Simulation summary

AsIn3NSb (space group No. 8), Cm order with 67% unlike pairs / BEEF-vdW (remark: doubtful: it includes the strain energy of another functional's geometry) / energy relative to the Cm order with 33% unlike pairs: -59.83 meV/atom